Calculations on Mg2Cu3P (space group R-3m) (at the lattice parameters of Mg2Cu3As) with MACE-MPA-0 (machine-learned potential) yield a lowest optical phonon at the zone centre (negative if imaginary) of 77.71 cm⁻¹.
Calculations on Na2CsNbO4 (space group I-42m) (-3% (001) biaxial strain, out-of-plane dimension fixed) with r2SCAN yield a lowest optical phonon at the zone centre (negative if imaginary) of 90.03 cm⁻¹, a mean electronic relative permittivity of 2.918, a long-wavelength refractive index (mean over directions) of 1.708 and a birefringence (extraordinary less ordinary index) of 0.015.
With HSE06, we obtain for ordered Mg0.4Zn0.6S0.6Te0.4 (space group R3m) (uniaxial strain ∥ [1-100]: +1%) a lowest optical phonon at the zone centre (negative if imaginary) of 29.87 cm⁻¹.
Calculations on V3Te2 (space group I4/mmm) with rVV10 yield a lowest optical phonon at the zone centre (negative if imaginary) of 45.93 cm⁻¹.
Calculations on ordered AlI0.5Cl0.5Br2 (space group P1) with PET-OMat-S+D3(BJ) (machine-learned potential) yield a lowest optical phonon at the zone centre (negative if imaginary) of 61.96 cm⁻¹.
With PET-OMat-S (machine-learned potential), we obtain for ordered TaCuSiAs0.5P0.5 (space group P4mm) a lowest optical phonon at the zone centre (negative if imaginary) of 59.59 cm⁻¹.
Calculations on Cu2Se (space group C2/m) (on the lattice of Cu2Te) with r2SCAN+D3(BJ) yield a lowest optical phonon at the zone centre (negative if imaginary) of 57.00 cm⁻¹.
Calculations on La3AuGa2 (space group P4/mmm) (biaxially strained by -2.25% in the (001) plane) with HSE06 yield a lowest optical phonon at the zone centre (negative if imaginary) of 48.42 cm⁻¹.
With LDA, we obtain for LiI (space group P-3m1) a lowest optical phonon at the zone centre (negative if imaginary) of 46.69 cm⁻¹.
Calculations on Ag6N2O6SeS (space group R3) with r2SCAN yield a lowest optical phonon at the zone centre (negative if imaginary) of 44.86 cm⁻¹, a mean electronic relative permittivity of 4.850 and a long-wavelength refractive index (mean over directions) of 2.202.
Calculations on B3N2P (space group C222) (under an applied pressure of 6 GPa) with PBEsol yield a lowest optical phonon at the zone centre (negative if imaginary) of 362.9 cm⁻¹, a mean lattice thermal conductivity at 300 K of 130.1 W/(m K) and a mean lattice thermal conductivity at 300 K with a single isotope of each element of 139.5 W/(m K).
Calculations on Rh3PtAl4 (space group Pmmm) with r2SCAN yield a lowest optical phonon at the zone centre (negative if imaginary) of 95.55 cm⁻¹.
With AM05, we obtain for Sc2CH2 (space group P-3m1) (biaxially strained by +1% in the (0001) plane) a lowest optical phonon at the zone centre (negative if imaginary) of 216.3 cm⁻¹.
With HISS, we obtain for ScNi2Si2 (space group I4/mmm) a lowest optical phonon at the zone centre (negative if imaginary) of 171.6 cm⁻¹.
With r2SCAN, we obtain for AgCuAl2Se4 (space group I-42m) a lowest optical phonon at the zone centre (negative if imaginary) of 55.38 cm⁻¹.
With PBEsol, we obtain for Au3AlGa2O6 (space group C2/m) (at the lattice parameters of Ag3AlGa2O6) a lowest optical phonon at the zone centre (negative if imaginary) of 102.9 cm⁻¹.
Calculations on ordered BeZnSe1.5Te0.5 (space group R3m) with PBEsol yield a lowest optical phonon at the zone centre (negative if imaginary) of 37.94 cm⁻¹.
With PET-OMat-S (machine-learned potential), we obtain for HfLi3CuZn (space group R3m) a lowest optical phonon at the zone centre (negative if imaginary) of 98.53 cm⁻¹.
Calculations on TaPt2Ag (space group P4/mmm) with PBEsol yield a lowest optical phonon at the zone centre (negative if imaginary) of 92.61 cm⁻¹.
Calculations on YCo2Ge2 (space group I4/mmm) (biaxially strained by -1.5% in the (001) plane) with BEEF-vdW yield a lowest optical phonon at the zone centre (negative if imaginary) of 140.7 cm⁻¹.
Calculations on Cd4ZnSeTe4 (space group I-4m2) (-0.75% biaxial strain in the (001) plane) with HSE06 yield a lowest optical phonon at the zone centre (negative if imaginary) of 31.23 cm⁻¹.
With r2SCAN, we obtain for CaAg4P2 (space group Cmmm) (under an applied pressure of 10 GPa) a lowest optical phonon at the zone centre (negative if imaginary) of 84.38 cm⁻¹.
Calculations on ordered In0.2Sc0.2Al0.6N (space group R3m) with PBEsol yield a lowest optical phonon at the zone centre (negative if imaginary) of 67.70 cm⁻¹, a mean electronic relative permittivity of 5.786 and a long-wavelength refractive index (mean over directions) of 2.405.
Calculations on Cd2Al (space group Cmmm) with PBEsol yield a lowest optical phonon at the zone centre (negative if imaginary) of 53.64 cm⁻¹.